diamond cubic Si (space group Fd-3m), Zn on Si's site next to interstitial F, charge 0, spin 1/2, about Cs symmetry, nucleus: Si with 4 Si at 2.35 to 2.36 Å, 6.09 Å from the atom with the most spin, mean of 2 alike by DD-PBE0 on HSE06 geometries (remark: the isotropic part lacks core polarization) => isotropic ²⁹Si hyperfine coupling a -8.13 MHz, axial ²⁹Si hyperfine coupling b (A∥ = a + 2b) -3.50 MHz
melt-quenched amorphous InGaZnO4 (quench rate 3 K/ps), O atom (bonded to 1 In, 1 Ga and 2 Zn; 3.57 Å from the defect) at an O vacancy (charge 0; the missing O was bonded to 1 In, 1 Ga and 2 Zn; nearest metals Zn at 1.4 Å, Zn at 1.7 Å, In at 2.3 Å, Ga at 2.7 Å and Ga at 3.1 Å) by r²SCAN (remark: such values missed their lab check; a learned potential made the glass; includes a lasting rearrangement of the glass) => quadrupole coupling C_Q of ¹⁷O -4.01 MHz, field-gradient asymmetry η 0.25
Si–H bond cleavage in the silicon cluster model SiH(SiH3)2-H by OH⁻ in aqueous solution, plus 3 explicit H2O, etchant conc. 1 M, proceeding associatively by DLPNO-CCSD(T)/CBS//B3LYP-D4 plus ωB97M-V/SMD solvation (remark: this method missed its lab check) => Gibbs energy barrier at 25 °C (largest rise from the reactants or any minimum reached first) 76.2 kJ/mol, log10 of the Eyring rate per bond in s⁻¹ (25 °C, 1 mol/L of etchant) -0.5
a free-standing (101) film of 6 cation layers cut from rutile (P42/mnm) TiO2, bare by one-shot HSE06 on r2SCAN+rVV10 orbitals and geometries (remark: not checked against measurements) => surface energy (mean of both faces) 1.10 J/m2
CuAu-I Ga0.5Al0.5As, As-site Sn, alloy with ordered site occupancies by DD-RSH-CAM (remark: a lower state may be missing; a further charge may be stable; this method missed its lab check) => highest stable charge 0.00 e, lowest stable charge -1 e
a-InGaZnO (In:Ga:Zn = 1:1:2), O atom (bonded to 2 In and 2 Zn at 1.95 to 2.14 Å), undefected host, quenched structure no. 1 by LAK on r2SCAN geometries (remark: such values missed their lab check; a learned potential made the glass) => quadrupole coupling C_Q of ¹⁷O -1.79 MHz
MoCl3/MoSi2(10-11) (hexagonal phase, Si termination) by rev-vdW-DF2 (remark: this method missed its lab check on binding energies; the surface itself rearranges; some starts fell apart, so it may be short-lived) => harmonic free energy of adsorption at 10 Pa (200 °C) -2.34 eV, harmonic free energy of adsorption at 10 Pa (300 °C) -2.05 eV, harmonic free energy of adsorption at 10 Pa (400 °C) -1.76 eV
gaseous Fe(allyl)2 by PBE0-D3(BJ) => shortest Fe-C distance (centre to ligand) 2.005 Å, longest Fe-C distance (centre to ligand) 2.049 Å, intrinsic atomic orbital charge on the central Fe 0.99 e, Bader charge on the central Fe 0.88 e
amorphous Al2O3 with 7.2 OH per nm², reaction [CH3O3S]* + MoO2Cl2 → Cl* + [CH3O3S]MoO2Cl at a full inhibitor layer of methanesulfonic acid (bound by MeSO3H + OH* → CH3SO3* + H2O; 3.6 per nm²), less one molecule per cell,, 1.11 nm² cell, gas at 10 Pa by transition-state theory on optB88-vdW//r2SCAN+rVV10 (remark: not checked against measurements; one patch of a glass that a learned potential made; the slab has a lower form; with estimated vibrations) => log10 of the rate constant of the reaction from the adsorbed state in s⁻¹ (400 °C) 0.1
dissociative electron capture by gaseous CoH2 to give CoH + H⁻ by PBE0-D3(BJ)//ωB97X-D3(BJ) (remark: not checked against measurements) => thermochemical threshold energy at 0 K 1.78 eV
antipolar orthorhombic (Pbca) ZrO2 with Sb on 6.25% of the cation sites and compensating vacancies on 1.56% of the O sites, stress-free, one quasi-random Zr30Sb2O63 cell by r2SCAN+rVV10 => mean Bader charge of Sb 2.03 e, mean Bader charge of Zr 2.69 e, mean Bader charge of O -1.34 e
2H-stacked MoSe2 (P63/mmc) in which arsenic substitutes for 1.56% of the selenium atoms (impurity density 5.0×10²⁰ cm⁻³), neutral impurities arranged periodically in the bulk layered host, at the pure host's r2SCAN+rVV10 lattice constants by r2SCAN on r2SCAN+rVV10 geometries (remark: not checked against measurements) => change from spin-orbit coupling in the Fermi level's depth in the band (undoped host with as many holes in rigid bands) 0.002 eV